Calculated properties

reaction Rh(MeCp)(chd)* → Rh(cyclo[C(CH2)CHCHCHCH])(chd)* + H* on Rh(111) precovered with 7.6 O per nm², 1.57 nm² cell, chd: 1,3-cyclohexadiene by RPBE//rev-vdW-DF2 (remark: the layer has a lower arrangement that the search missed; the barrier may be too high, as the path starts above the reactants' lowest state; the layer rearranges into a higher form than its reference, and a lower one may exist; the search may have missed a lower arrangement of the layer; any barrier to entering the layer is left out) => energy of the transition state relative to the gas-phase reactant 2.06 eV
monoclinic hafnia, Tc at the Hf position, charge +1, spin 1, about C1 symmetry, nucleus: O with 1 Tc at 1.97 Å and 2 Hf at 2.11 to 2.15 Å, 1.97 Å from the atom with the most spin by DD-PBE0 on HSE06 geometries => isotropic ¹⁷O hyperfine coupling a -1.99 MHz, axial ¹⁷O hyperfine coupling b (A∥ = a + 2b) -6.64 MHz, quadrupole coupling eQVzz/h of ¹⁷O -4.95 MHz, net spin on the atom (in its Voronoi cell) 0.113 electrons
zinc-blende GaSb (F-43m), vacancy of Sb next to interstitial H, charge 0, Cs symmetry, local vibrational mode: the 3rd highest of 3, a bend or wag of H across its bond to Ga by RPBE at r2SCAN's lattice => harmonic wavenumber (64-site cell, one k-point) 422 cm-1
bare (0001)-oriented ruthenium surface, C atom (bonded to 2 H, N and C; C-N 1.47 Å, C-C 1.53 Å; one of 3 alike) of intact adsorbed Zr(NEtMe)4, surface coverage 0.63 nm⁻² by r2SCAN+rVV10 => shortest bond length C-H 1.09 Å, longest bond length C-H 1.13 Å, height above the adsorbate-free surface's top heavy atom 2.6 Å
pristine (010) facet of Pnma NiSi (smallest lattice constant b), W atom (bonded to 5 Cl, and to 2 Si and 2 Ni of the surface) of intact adsorbed WCl5, surface coverage 0.89 nm⁻² by PBEsol ΔSCF on r2SCAN+rVV10 geometries (remark: not checked against measurements; the thin slab distorts; the surface is metastable, as it has a lower form; at best metastable, as a reacted form is lower; about the mean of a spin-split line; less sure for a transition metal in a compound) => core-level W 4f7/2 binding-energy shift (relative to W bonded to 6 F in gaseous WF6, after adding the adsorbate-free surface's work function) -8.53 eV
Ga3AlP4 (P-43m), interstitial Pt, an ordered alloy by r2SCAN with HSE06 band edges (remark: a lower state may be missing; a charge may not be stable) => highest stable charge 2 e
α-cristobalite SiO2(101) slab with 4.9 OCH3 per nm² on its surface, one impact of a neutral 50 eV Ar atom, θi = 0°, impact parameters 2.00 Å to H (1.9 Å above the top) and 1.51 Å to H (0.6 Å above the top), T = 0 K, depth zero at the host's topmost atom and positive inward by r2SCAN molecular dynamics (remark: one trajectory, not a mean) => gain in potential energy (at 0.8 fs) -0.01 eV, gain in potential energy (at 5 fs) 0.03 eV, gain in potential energy (at 9.2 fs) 0.28 eV, gain in potential energy (at 13.4 fs) 0.90 eV, gain in potential energy (at 17.6 fs) 1.90 eV, gain in potential energy (at 21.9 fs) 3.01 eV
rhombohedral perovskite LAO, Fe at the Al position, at the chemical-potential limit giving the lowest formation energy, Δμ(Fe) = 0 eV, Δμ(Al) = -4.11 eV (elemental references) by r2SCAN with HSE06 band edges (remark: not converged with the cell's size; not checked against measurements) => formation energy with Fermi level at valence band top (charge -2) 9.82 eV
SiIOCH3_ad → CH3O_ad + SiI_ad on ZrSi2(021) (Si-term., c < a < b) by RPBE//rev-vdW-DF2 (remark: not checked against measurements) => reaction energy (each species adsorbed separately) -0.71 eV
zinc-blende ZnS(110), with one H2S for each top Zn, a third of them split into SH and H, band of the Mo-Cl stretch of Cl bonded to Mo (mixed with the skeletal bend at Mo bonded to Cl, two O and S; one mode per cell) at the reacting site after the step S-H* + MoO2Cl2 → S-MoO2Cl* + HCl, 1.2 nm² cell by PBEsol (remark: the product may have lower forms) => harmonic wavenumber 429 cm-1
gaseous SiBr(NMe2)3, name: bromotris(dimethylamino)silane by binary-encounter-Bethe (BEB) theory on G0W0 levels//ωB97X-D3(BJ) (remark: not checked against measurements) => total electron-impact ionization cross section at 10 eV 0.621 Å², total electron-impact ionization cross section at 12 eV 2.13 Å², total electron-impact ionization cross section at 15 eV 5.51 Å², total electron-impact ionization cross section at 20 eV 12.9 Å², total electron-impact ionization cross section at 30 eV 23.5 Å², total electron-impact ionization cross section at 50 eV 31.8 Å²
a-Ta2O5 functionalized with OH at 4.7 groups/nm², O atom (in C6H15O3Ti; bonded to H and Ti; accepting an H bond from O, donating an H bond to O) of the adsorbed product of the step O-Ti(OiPr)3* + H2O → O-Ti(OH)(OiPr)2* + iPrOH (earlier: Ti(OiPr)4 binds at O-H and loses OiPr as iPrOH), surface coverage 0.79 nm⁻² by r2SCAN ΔSCF on r2SCAN+rVV10 geometries (remark: not checked against measurements; one small patch, and a learned potential made the glass; the surface is metastable, as it has a lower form; the product may have lower forms) => core-level O 1s binding-energy shift (relative to O bonded to 2 H in gaseous H2O) -4.51 eV, initial-state part of the O 1s shift (relative to O bonded to 2 H in gaseous H2O) -0.76 eV, final-state (screening) part of the O 1s shift (relative to O bonded to 2 H in gaseous H2O) -3.75 eV
Ti substituting for Si at the (114)[1-10] symmetric tilt grain boundary in C11b MoSi2, one solute atom per 0.81 nm² by RPBE (remark: not checked against measurements; the fracture surfaces are metastable) => Rice-Wang change in the work of separation per solute atom (negative if embrittling) (solute at its most stable site on either fracture surface) 0.42 eV
Ni(CH3CH(CH3)NC(CH3)NC(CH3)CH3)(iPr-amd) adsorbed on Al-terminated Ni2Al3(10-11), iPr-amd: N,N'-diisopropylacetamidinate by rev-vdW-DF2 (remark: this method missed its lab check; some starts fell apart, so it may be short-lived) => formation energy (against Ni(s), CH4(g), NH3(g) and H2(g)) 10.15 eV
α-AlF3(01-12) at its sixfold site, ligand transfer F* + NbCl5 → Cl* + NbFCl4, which hands Cl to a top Al atom (originally bonded to 6 F), 1.92 nm² cell by r2SCAN+rVV10 (remark: this method missed its lab check on barriers; a higher saddle may lie on the way; a lower path may exist; a more strongly bound state lies off this path) => overall barrier (largest rise from any state to a later one, desorption included) 1.91 eV
4-atom Pd cluster on θ-TaN(0001) with a full layer of NH in the sites of the next N, lowest-energy structure found, unreacted with the surface by r2SCAN+rVV10 (remark: this method missed its lab check; the program warned about an electronic state; the slab's magnetism may be an artefact; this method wrongly makes the bulk metal magnetic; an idealized termination) => energy per atom relative to the bulk metal 2.07 eV
transition state for diffusion of B into the Si/Ti-terminated C54-TiSi2(131) surface, axes a < b < c, 1.4 B atoms/nm², between its most stable site on the surface and that up to 2.15 Å deep by rev-vdW-DF2 (remark: the saddle leads to a state with a displaced host atom) => vibrational frequency of B in the fixed host (lower of two modes across the path) 412 cm⁻¹, vibrational frequency of B in the fixed host (higher of two modes across the path) 623 cm⁻¹
gallium nitride, F-Mn pair (F_i–Mn_Ga), charge +2, spin 1/2, about Cs symmetry, nucleus: Mn with 4 N at 1.56 to 1.90 Å, part of the defect and with the most spin by PBEsol on HSE06 geometries (remark: transition-metal guests' couplings missed their lab check; may be spin-contaminated; the orbital term is left out, and may be large) => isotropic ⁵⁵Mn hyperfine coupling a -74.5 MHz, axial ⁵⁵Mn hyperfine coupling b (A∥ = a + 2b) -111 MHz
F_O in amorphous In-Zn oxide (In:Zn = 1:3) by HISS (remark: a learned potential made the glass; not checked against measurements; the sites that gave a value needn't be typical) => standard deviation over sites of the reaction energy of filling the O vacancy (from ½F2, charge 0 when empty and +1 when filled, Fermi level at the conduction band minimum) 0.34 eV, standard deviation over sites of the reaction energy of filling the O vacancy (from ½F2, charge +2 when empty and +1 when filled, Fermi level at the conduction band minimum) 0.41 eV
amorphous In-Ga-Zn-O (In:Ga:Zn = 1:3:2), O atom (bonded to 1 In, 1 Ga and 1 Zn; to 2 In and 1 Ga without the defect; 3.60 Å from the defect) at an O vacancy (charge 0; the missing O was bonded to 2 In, 1 Ga and 1 Zn; nearest metals In at 1.8 Å, Zn at 1.9 Å, In at 2.3 Å, Zn at 3.2 Å and Ga at 3.2 Å) by r²SCAN (remark: such values missed their lab check; a learned potential made the glass; includes a lasting rearrangement of the glass) => quadrupole coupling C_Q of ¹⁷O 3.69 MHz, field-gradient asymmetry η 0.65
gaseous Si(OMe)3(dmp), name: (3-dimethylaminopropyl)trimethoxysilane by binary-encounter-Bethe (BEB) theory on G0W0 levels//ωB97X-D3(BJ) (remark: not checked against measurements) => total electron-impact ionization cross section at 70 eV 35.0 Å², total electron-impact ionization cross section at 100 eV 34.3 Å², total electron-impact ionization cross section at 200 eV 27.5 Å², total electron-impact ionization cross section at 500 eV 16.3 Å², total electron-impact ionization cross section at 1000 eV 9.90 Å²
bare Cu(100), N atom (in NH2; bonded to 2 H, and to 2 Cu of the surface; one of 2 alike) of the adsorbed product of the step N2H4 → NH2* + NH2* (N2H4 dissociates at its N-N bond), coverage 0.99 per nm² by r2SCAN ΔSCF on r2SCAN+rVV10 geometries (remark: the product may have lower forms) => core-level N 1s binding energy (from the Fermi level, calibrated to one measured line) 397.61 eV
beta-Ga2O3 (C2/m), Al on Ga's site next to Ti on Ga's site, charge 0, spin 1/2, on the Ga site with 6 O at a mean 2.00 Å and the Ga site with 6 O at a mean 2.00 Å, about C1 symmetry, nucleus: Ga with 6 O at 1.93 to 2.08 Å, 3.08 Å from the atom with the most spin by PBEsol on HSE06 geometries (remark: rough, as it's sensitive to the k-mesh; the isotropic part lacks core polarization) => isotropic ⁶⁹Ga hyperfine coupling a 314 MHz, axial ⁶⁹Ga hyperfine coupling b (A∥ = a + 2b) 1.08 MHz
amorphous In-Ga oxide (In:Ga = 3:1), O atom (bonded to 3 In and 1 Ga; 2.66 Å from the defect) at an O vacancy holding one H (charge +1; as H on metal; the missing O was bonded to 2 In and 2 Ga; nearest metals Ga at 1.9 Å, In at 2.3 Å, Ga at 2.4 Å, In at 2.5 Å and Ga at 3.4 Å) by HSE06 on r2SCAN geometries (remark: such values missed their lab check; a learned potential made the glass; the structure isn't a minimum in HSE06; includes a lasting rearrangement of the glass) => quadrupole coupling C_Q of ¹⁷O -4.16 MHz
H2(ads) on RuAl(100) (Al-term., 3.7 N(CH3)2/nm² preadsorbed), simulation cell of 1.07 nm² in the surface plane by r2SCAN+rVV10//rev-vdW-DF2 (remark: the same calculation in rev-vdW-DF2 missed its lab check on clean surfaces; the layer rearranges into a lower form than its reference) => adsorption energy (negative if bound) -0.05 eV, change in adsorption energy from the clean surface (positive if weaker) 0.00 eV
alpha-aluminum oxide, Ca at the Al position, charge +2, spin 3/2, about C3 symmetry, nucleus: Ca with 6 O at 2.16 to 2.27 Å, part of the defect, 4.12 Å from the atom with the most spin by HSE06 (remark: the ground state is unsure; the isotropic part lacks core polarization) => isotropic ⁴³Ca hyperfine coupling a -11.6 MHz, axial ⁴³Ca hyperfine coupling b (A∥ = a + 2b) 0.88 MHz
Al(CH3)3* dissociation into Al(CH3)2* and CH3* on Mo(321) with 3.6 preadsorbed N(CH3)2 per nm², simulation cell of 1.11 nm² in the surface plane by rev-vdW-DF2 (remark: the layer rearranges into a higher form than its reference, and a lower one may exist) => Al-C distance in the transition state (breaking bond) 2.47 Å, magnitude of the transition state's imaginary frequency (rigid slab) 158 cm-1, net Bader charge on the adsorbate in the transition state -0.36 e, zero-point correction to the forward barrier -0.02 eV
IrCl3 adsorbed on NH-precovered Ir(111) with 7.8 NH per nm², simulation cell of 1.03 nm² in the surface plane by rev-vdW-DF2 (remark: this method missed its lab check on clean surfaces; the layer rearranges into a higher form than its reference, and a lower one may exist; an adsorbed state may be short-lived; it may split as it lands; the layer has a lower arrangement that the search missed) => change in adsorption energy from the clean surface (positive if weaker) 0.45 eV
lone Au adatom on biaxially stretched single-layer WS2 (1.5% tensile strain) by transition-state theory on PBEsol (remark: the same calculation in r2SCAN+rVV10 missed its lab check on barriers; the prefactor is assumed, and may be tenfold off; only a scale, as the barrier is under 3 kT) => rate per path of hopping in the easiest direction (25 °C) 4.4e+12 s⁻¹, rate per path of hopping in the easiest direction (100 °C) 5.9e+12 s⁻¹, rate per path of hopping in the easiest direction (250 °C) 8.9e+12 s⁻¹, rate per path of hopping in the easiest direction (400 °C) 1.2e+13 s⁻¹
As2Se3 (amorphous), reaction As-Se + HF → As-F + H-Se of one molecule with one As-Se bond, for one representative 2.4 Å As–Se bond, attacked As coordinated by 3 Se, leaving Se by 2 As, As–Se–As angle 100° by r2SCAN+rVV10 (remark: barely checked against measurements; a learned potential made the glass; probably about 0.2 eV too low, to judge by coupled cluster on molecules; the highest of 2 saddles) => transition-state energy (relative to the free gas and the empty glass) 1.04 eV, activation barrier (from the molecule's lowest state beside the bond) 1.44 eV
the aqueous oxidation of the Si-Sb bond of Si(OH)3-SbH2 (a cluster model of antimony-doped silicon) by H2O2, 3 further explicit waters, etchant at 1 mol/L, multistep oxidation by ωB97M-V/SMD//B3LYP-D4 (remark: this method missed its lab check; in ωB97M-V/SMD it lies below a neighboring minimum, so is no barrier from that side) => Gibbs energy of the first transition state relative to the separated reactants (Si-O forms and H transfer, 25 °C) 69.1 kJ/mol
ZnInGaO4 (R3m), interstitial Si, ordered model, charge +4, no free-carrier scattering, 1e20 defects/cm³, averaged over directions by r2SCAN + T-matrix and Boltzmann transport (remark: this method missed its lab check on dopants that give free carriers; the defect's scattering is probably a little low; the real, disordered material conducts heat much less well; rough, as an atom is too loosely held to be harmonic; its structure depends on the supercell's size) => lattice thermal conductivity at 300 K (with only the defect's force-constant change, as if it had no mass) 9.76 W/(m K)